First-principles data

r2SCAN with HSE06 band edges + a polaron self-interaction correction gives interstitial K in ceria (CeO2) [Fm-3m] (remark: r2SCAN misplaces the host's 4f levels; a lower state may be missing; the host's gap may be too narrow) an ε(+/0) − E_v of 3.20 eV and an E_c − ε(+/0) of 0.42 eV.